Simulation summary

a Ga vacancy with added 2 H near the interface of amorphous SiO2 on amorphous InGaZnO4, 2.6 Å into the amorphous InGaZnO4 from interface 1; HSE (remark: one site in one model; includes a wider rearrangement of the stack; not checked against measurements); energy required to remove 2 H as free atoms, with the charge staying at +1 9.99 eV; energy required to remove 2 H as free atoms, with the charge staying at -1 9.63 eV; passivation energy gain relative to 2 free H atoms (positive = bound), for a midgap Fermi level in a-InGaZnO4 9.64 eV; total energy gain from adding 2 free H atoms, with the Fermi level at the bottom of the conduction band of amorphous InGaZnO4 7.71 eV
an O vacancy with added 2 H near the interface of amorphous HfO2 on amorphous InGaZn4O7, 1.0 Å into the amorphous HfO2 from interface 1; HISS (remark: one site in one model; not checked against measurements); energy required to remove 2 H as free atoms, with the charge staying at +1 4.21 eV; energy required to remove 2 H as free atoms, with the charge staying at 0 5.76 eV
an O vacancy with added 2 H near the interface of amorphous Al2O3 on amorphous InGa3Zn2O8, 5.2 Å into the amorphous Al2O3 from interface 1; r²SCAN (remark: one site in one model; a lower structure may be missing; not checked against measurements); energy required to remove 2 H as free atoms, with the charge staying at +2 5.98 eV; total energy gain from adding 2 free H atoms, with the Fermi level at the bottom of the conduction band of amorphous InGa3Zn2O8 5.98 eV
an O vacancy with added 2 H near the interface of amorphous Al2O3 on amorphous InGaZnO4, 1.6 Å into the amorphous InGaZnO4 from interface 2; HSE (remark: one site in one model; includes a wider rearrangement of the stack; the passivant doesn't stay bonded at the defect; not checked against measurements); energy required to remove 2 H as free atoms, with the charge staying at +1 3.65 eV
V_O + 2 H near the a-Al2O3/a-In3GaZn2O8 interface, a-Al2O3 side of interface 1, d = 0.4 Å; HSE (remark: one site in one model; a lower structure may be missing; the passivant doesn't stay bonded at the defect; not checked against measurements); total binding energy with respect to 2 isolated H atoms (positive = stable), Fermi level at the a-In3GaZn2O8 valence band edge 9.70 eV; passivation energy gain relative to 2 free H atoms (positive = bound), for a midgap Fermi level in a-In3GaZn2O8 7.44 eV; total energy gain from adding 2 free H atoms, with the Fermi level at the bottom of the conduction band of amorphous In3GaZn2O8 5.17 eV
an O vacancy with added 2 H near the interface of monoclinic HfO2(001) on amorphous SiO2, 1.5 Å into the monoclinic HfO2 from interface 1; r²SCAN (remark: one site in one model; the passivant doesn't stay bonded at the defect; includes a wider rearrangement of the stack; its depth differs with its charge; not checked against measurements); binding energy (positive if bound) relative to 2 free H atoms (Fermi level at the VBM of monoclinic HfO2) 9.05 eV